Calculated properties

Sc2NbZn (space group P4/mmm) | BLYP | density of states within about 0.2 eV of the Fermi energy 0.991 states/eV per atom | Fermi velocity averaged over the Fermi surface 2.762 10⁵ m/s
Zn3S2Te (space group P3m1, No. 156), Se on the Te site, 1 in 4 | HSE06 hybrid DFT | calculated maximum gap around the Fermi energy 1.549 eV | calculated energy gap between occupied and unoccupied states 1.549 eV
half-Heusler TiPtGe (space group F-43m, No. 216), Be on the Pt site, 1 in 8 | WC (remark: doubtful: it includes the strain energy of another functional's geometry) | energy of substitution 3.5 eV
ZrNi4P2 (space group P4_2/mnm, No. 136), neutral vacancy on the Zr sublattice, 28-atom cell, from the pure elements | HSE06 hybrid DFT (remark: doubtful: it includes the strain energy of another functional's geometry) | defect formation energy 4.2 eV
BaSr3Pd4Te4 (space group C2, No. 5) | HSE06 hybrid DFT | atomic volume 28 Å³ per atom
Ca2LaY (space group P4mm, No. 99), (110)-oriented surface, 7.9 Å film | PET-OMat-S (machine-learned potential) | specific surface energy 0.5 J m-2
VPt2Pd (space group P4/mmm, No. 123), neutral vanadium-on-Pd antisite, 32-atom cell, from the pure elements | DFT (PBEsol) | defect formation energy -0.5 eV
Ba8Sr3CaN4Bi4 (space group I4/mmm, No. 139) | GAM | mixing energy relative to Ba2SrNBi and Ba2CaNBi in the P4/mmm structure 0.664 meV per atom